Calculated properties

formula; system; method; remark; result
NH3-promoted aqueous-phase hydrolysis of the In-O linkage in the In(OH)2(H2O)-OIn(OH)2(H2O) cluster representing In2O3; 1 M etchant, +3 explicit H2O, hydrolytic cleavage; ωB97M-V/SMD//B3LYP-D4; "this method missed its lab check; in ωB97M-V/SMD it lies below a neighboring minimum, so is no barrier from that side; includes the metal's uptake of water; the metal may hold too few waters; forms with a further bridge, which can be much lower, were left out"; Gibbs energy of the activated complex for indium–oxygen bond rupture minus that of the isolated reactants at 25 °C -18.7 kJ/mol
Si–Cl bond-breaking reaction of Si(SiH3)3–Cl, a cluster model for Si following halogen-based etching, with OH⁻(aq); 6 additional explicit water molecules, 1 M etchant, direct pathway without adduct formation; r2SCAN-D4/SMD//B3LYP-D4; "this method missed its lab check; no saddle was found, so a constrained structure stands in for it"; ΔG_TS vs. isolated reactants (Si–O formation + Si–Cl scission + H transfer, T = 25 °C) 30.6 kJ/mol
cleavage of the Ta–O bond by aqueous OH⁻ in the TaO(OH)2-OTaO(OH)2 cluster model of Ta2O5; without additional explicit water molecules, etchant 1 mol L⁻¹, hydrolysis route; ωB97M-V/C-PCM//B3LYP-D4; "this method missed its lab check; in ωB97M-V/SMD it lies below a neighboring minimum, so is no barrier from that side; includes the metal's uptake of water; the metal may hold too few waters; with so few waters the separated reactants lie too high, so the etchant seems too reactive; forms with a further bridge, which can be much lower, were left out"; Gibbs energy of the activated complex for tantalum–oxygen bond rupture minus that of the isolated reactants at 25 °C -98.6 kJ/mol
oxidative attack of the ClO⁻ ion in water on the Si–Si bond of SiF2-Si at a (100)-type edge of the hydrogen-terminated Si10 cage model of silicon; one-step oxidation, [etchant] = 1 M, 3 extra explicit H2O; ωB97M-V/C-PCM//B3LYP-D4; "this method missed its lab check; in ωB97M-V/SMD it lies below a neighboring minimum, so is no barrier from that side"; Gibbs energy of the transition state relative to the separated reactants (2 Si-O bonds form, Si-Si breaks and O-Cl breaks, 25 °C) 38.3 kJ/mol
oxidative attack of Br2 on the Al–Sb bond of the AlCl2(H2O)–SbH2 cluster model of AlSb in water; one-step oxidation, [etchant] = 1 M, 3 extra explicit H2O; LC-ωPBE-D3(BJ)/SMD//B3LYP-D4; "this method missed its lab check; no saddle was found, so a constrained structure stands in for it; includes the metal's uptake of water; the metal may hold too few waters"; Gibbs energy of the transition state relative to the separated reactants (Sb-Br forms, Al-Sb breaks and Br-Br breaks, 25 °C) 5.6 kJ/mol